With r2SCAN+U, we obtain for K6Cu2O5 [C2/m] a Cu–O nearest-neighbor distance of 1.85 Å and a K–O nearest-neighbor distance of 2.57 Å.
Calculations on K2TlLaCl6 [P2_1/c] with r2SCAN+rVV10 yield a La–Cl nearest-neighbor distance of 2.78 Å, a Tl–Cl nearest-neighbor distance of 3.09 Å and a K–Cl nearest-neighbor distance of 3.11 Å.